Calculated properties

Compound, Symmetry, Theory, Remark, Result
Pd2AuBi, Fm-3m, r2SCAN+rVV10, -, mean energy of a set of vacancies 0.44 eV
Sn3Mn, "P-1, triclinic", r2SCAN, the magnetic order is undecided, largest atomic moment 3.76 μB; magnetisation 0.00 T; size of the spin polarisation at Fermi level 0.00 %; lead of parallel spins over the best other order -2 meV per magnetic atom
FeSi-type CoSi, -, r2SCAN, -, energy of the cheapest swap of two unlike atoms 3.75 eV
Zn2Sn2AsP3, C2, r2SCAN, -, volume 23 Å³/atom